Calculated properties

Within rev-vdW-DF2, a BiSn$_{5}$Se$_{6}$(100) slab in P2$_{1}$/m is found to have a specific surface energy of 0.29 J/m².
WO$_{3}$ in P$\bar{3}$ was studied in DFT-r2SCAN, where its formation energy equals -2.23 eV atom⁻¹. In the lab, WO3 (yellow, P21/c) shows a formation enthalpy of -200.8 kcal/mol (298 K).
Within r²SCAN+rVV10, HgSO$_{4}$ in Pmn2$_{1}$ is found to have a ρ$_{calc}$ of 6.53 g/cc, an energy above the convex hull of competing phases of -80 meV atom⁻¹ and an E$_{coh}$ of 3.73 eV atom⁻¹. Measurements on HgSO4 (Pmn21) find a density of 6.47 g/cm³.
Within r²SCAN+rVV10, CsKSi$_{2}$ in I4$_{1}$/acd is found to have a compression modulus of 19 GPa.
PbSnS$_{2}$ in P2$_{1}$/c was studied in HSE06+D3, where its net magnetic moment μ equals 0.00 Bohr magnetons per atom.
K$_{3}$SbO in Cm was studied in r²SCAN+rVV10, where its shear elastic modulus equals 10 GPa and its Young's modulus equals 25 GPa.
Within DFT-r2SCAN, LuV$_{31}$C$_{31}$H in I4mm is found to have a net magnetic moment μ of 0.00 Bohr magnetons per atom.
monoclinic MnC4O5N in C2/c was studied in r²SCAN+rVV10, where its shear elastic modulus equals 4 GPa and its Young's modulus equals 12 GPa.